Simulation summary

r²SCAN+rVV10 run on polar orthorhombic (Pca21) Hf₀.₅Zr₀.₅O₂ with Ca on 3.12% of the cation sites and compensating vacancies on 1.56% of the O sites, (111) film at +2% biaxial strain, one quasi-random Zr16Hf15CaO63 cell finished: effective coordination number of Ca = 6.0, mean bond length of Ca = 2.317 Å, effective coordination number of Hf = 6.6, mean bond length of Hf = 2.138 Å, effective coordination number of Zr = 6.5, mean bond length of Zr = 2.151 Å
r²SCAN+rVV10 run on polar orthorhombic (Pca21) HfO₂ with Ca on 3.12% of the cation sites and compensating vacancies on 1.56% of the O sites, clamped to the polar phase's (001) plane at 0% biaxial strain, in its own lowest orientation, one quasi-random Hf31CaO63 cell finished: effective coordination number of Ca = 5.9, mean bond length of Ca = 2.292 Å, effective coordination number of Hf = 6.7, mean bond length of Hf = 2.128 Å, effective coordination number of O = 3.4, mean bond length of O = 2.130 Å
r²SCAN+rVV10 run on polar orthorhombic (Pca21) ZrO₂ with Ca on 3.12% of the cation sites and compensating vacancies on 1.56% of the O sites, (111) film at 0% biaxial strain, one quasi-random Zr31CaO63 cell finished: effective coordination number of Ca = 6.0, mean bond length of Ca = 2.302 Å, effective coordination number of Zr = 6.7, mean bond length of Zr = 2.143 Å, effective coordination number of O = 3.4, mean bond length of O = 2.145 Å